Simulation summary

Compound, Case, Theory, Remark, Result
HCl adsorbate on Si-terminated NiSi2(111) bearing 9.5 Cl atoms nm⁻², supercell area of 1.15 nm², optB88-vdW//rev-vdW-DF2, the same calculation in rev-vdW-DF2 missed its lab check on clean surfaces; the surface itself rearranges, adsorption energy E_ads (negative = bound) -0.24 eV; adsorption energy penalty vs. the clean surface (positive = weaker binding) -0.01 eV
MoO2Br2 on the Si-terminated (112) surface of tetragonal MoSi2 bearing 4.0 N(CH3)2 species per nm², supercell area of 1.24 nm², RPBE//rev-vdW-DF2, the same calculation in rev-vdW-DF2 missed its lab check on clean surfaces; the surface itself rearranges, adsorption energy E_ads (negative = bound) 0.18 eV
Al(dmap)(CH3)2 adsorbed on Al/Ni-terminated NiAl(110) precovered with 2.4 dmap per nm², "1.64 nm² cell, dmap: 1-dimethylamino-2-propoxide", optB88-vdW//rev-vdW-DF2, the same calculation in rev-vdW-DF2 missed its lab check on clean surfaces; the layer has a lower arrangement that the search missed, adsorption energy E_ads (negative = bound) -0.75 eV
RuO4 adsorbed on the clean GaN(10-10) surface, "adsorbed as the whole molecule, 1.01 per square nanometre", r2SCAN+rVV10, "not checked against measurements; the gap nearly closes, so it's sensitive to the cell and method; at best metastable, as a reacted form is lower in r2SCAN+rVV10", adsorption energy (negative if bound) -2.26 eV
"WF6 adsorbed on AlN(0001), with three F for every four top Al atoms", "coverage 1.00 per nm², intact", ωB97M-V//r2SCAN+rVV10, not checked against measurements; the slab has an unscreened polarization field; a bond of the surface opens, adsorption energy (negative if bound) -2.11 eV
Zr(NMe2)4 adsorbed on bare hexagonal La2O3(0001), "adsorbed as the whole molecule, 0.83 per square nanometre", HSE06-D3//r2SCAN+rVV10, not checked against measurements, adsorption energy (negative if bound) -3.15 eV
MoF6 adsorbed on the clean Cu(100) surface, "adsorbed as the whole molecule, 0.99 per square nanometre", rev-vdW-DF2, the same calculation in r2SCAN+rVV10 missed its lab check, adsorption energy (negative if bound) -1.20 eV
Hf(N(CH3)2)4 adsorbed on Si-terminated HfSi(210) (axes b < c < a), -, RPBE//rev-vdW-DF2, the same calculation in rev-vdW-DF2 missed its lab check, "adsorption energy E_ads (negative = bound) 0.20 eV; reaction energy to form it from solid hafnium and gaseous CH4, NH3 and H2 7.73 eV"
Rh(CH2CHCH2)(CO)2 on the (211) surface of rhodium precovered with 7.5 NH species per nm², supercell area of 1.07 nm², r2SCAN+rVV10//rev-vdW-DF2, "the same calculation in rev-vdW-DF2 missed its lab check on clean surfaces; the layer rearranges into a higher form than its reference, and a lower one may exist; the slab's lower magnetic state isn't used", adsorption energy E_ads (negative = bound) -2.71 eV; adsorption energy penalty vs. the clean surface (positive = weaker binding) 2.19 eV
N2H4 adsorbed on Ir(211) precovered with 9.1 NH per nm², 1.09 nm² cell, rev-vdW-DF2, this method missed its lab check on clean surfaces, adsorption energy E_ads (negative = bound) -1.24 eV; adsorption energy penalty vs. the clean surface (positive = weaker binding) 0.84 eV
CH3CCH surface species on a Ni2Al3(10-11) slab with aluminum termination, -, RPBE//rev-vdW-DF2, the same calculation in rev-vdW-DF2 missed its lab check, adsorption energy E_ads (negative = bound) -1.87 eV; formation energy referenced to gas-phase CH4 and H2 3.10 eV
HBr adsorbed on the clean Re(0001) surface, "adsorbed as the whole molecule, 0.95 per square nanometre", vdW-DF2, "the same calculation in r2SCAN+rVV10 missed its lab check; at best metastable, as a reacted form is lower in r2SCAN+rVV10", adsorption energy (negative if bound) -0.23 eV
"HBr adsorbed on Ge(100)-(2×1), with one SH and one H on each dimer, and every SH on the same side of the row", "coverage 0.78 per nm², intact", r2SCAN+rVV10, not checked against measurements, adsorption energy (negative if bound) -0.35 eV
"EtSH adsorbed on GaAs(100)-(2×2), ending in As-S pairs", "adsorbed as the whole molecule, 0.78 per square nanometre", HSE06-D3//r2SCAN+rVV10, not checked against measurements, adsorption energy (negative if bound) -0.73 eV
HCOOH on the (110) surface of molybdenum precovered with 7.1 CO species per nm², supercell area of 1.12 nm², rev-vdW-DF2, this method missed its lab check on clean surfaces, adsorption energy E_ads (negative = bound) -1.42 eV; adsorption energy penalty vs. the clean surface (positive = weaker binding) 0.27 eV
acetic acid adsorbed on bare amorphous Al2O3, "adsorbed as the whole molecule, 0.90 per square nanometre", HSE06-D3//r2SCAN+rVV10, "not checked against measurements; one small patch, and a learned potential made the glass; at best metastable, as a reacted form is lower in r2SCAN+rVV10", adsorption energy (negative if bound) -1.87 eV
"pyridine adsorbed on hydroxylated monoclinic ZrO2(-111), with 2.3 terminal OH, 2.3 bridging OH and 2.3 H2O per nm²", "coverage 0.75 per nm², intact", rev-vdW-DF2//r2SCAN+rVV10, not checked against measurements, adsorption energy (negative if bound) -1.19 eV
"atomically adsorbed iodine on N(CH3)2-covered Mo3Si(110) (Si-terminated, initial N(CH3)2 coverage 3.7/nm²)", supercell area of 1.35 nm², r2SCAN+rVV10//rev-vdW-DF2, the same calculation in rev-vdW-DF2 missed its lab check on clean surfaces; the search may have missed a lower arrangement of the layer, adsorption energy E_ads (negative = bound) -2.53 eV; adsorption energy penalty vs. the clean surface (positive = weaker binding) 0.02 eV
"N2 adsorbed on hydroxylated monoclinic HfO2(001), with 7.6 bridging OH per nm²", "coverage 0.95 per nm², intact", rev-vdW-DF2//r2SCAN+rVV10, not checked against measurements, adsorption energy (negative if bound) -0.17 eV
Co(Me-amd)2 adsorbed on Co/Si-terminated CoSi(100) precovered with 5.1 CH3 per nm², "1.56 nm² cell, Me-amd: N,N'-dimethylacetamidinate", optB88-vdW//rev-vdW-DF2, the same calculation in rev-vdW-DF2 missed its lab check on clean surfaces, adsorption energy E_ads (negative = bound) -3.34 eV; adsorption energy penalty vs. the clean surface (positive = weaker binding) 1.56 eV
CH3 adsorbate on the RhAl(110) slab with mixed Al–Rh termination and a pre-existing Cl adlayer of 4.0 atoms/nm², supercell area of 1.01 nm², RPBE//rev-vdW-DF2, the same calculation in rev-vdW-DF2 missed its lab check on clean surfaces, adsorption energy E_ads (negative = bound) -1.21 eV; adsorption energy penalty vs. the clean surface (positive = weaker binding) 0.15 eV
Ti(CH3)Cl3 adsorbed on the Si/Ti termination of Ti5Si3(0001), -, optB88-vdW//rev-vdW-DF2, "the same calculation in rev-vdW-DF2 missed its lab check; the program warned about an electronic state; some starts fell apart, so it may be short-lived", "adsorption energy E_ads (negative = bound) -2.83 eV; reaction energy to form it from solid titanium and gaseous CH4, HCl and H2 -6.00 eV"
"GeH4 on the fluorinated anatase TiO2(101) surface, terminal F 5.2 nm⁻², bridging F 5.2 nm⁻²", "adsorbed as the whole molecule, 0.86 per square nanometre", ωB97M-V//r2SCAN+rVV10, not checked against measurements, adsorption energy (negative if bound) -0.20 eV
SiHCl3 adsorbed on bare β-Si3N4(0001), "coverage 0.67 per nm², intact", RPBE-D3//r2SCAN+rVV10, "not checked against measurements; the surface is metastable, as it has a lower form; at best metastable, as a reacted form is lower in r2SCAN+rVV10", adsorption energy (negative if bound) -2.63 eV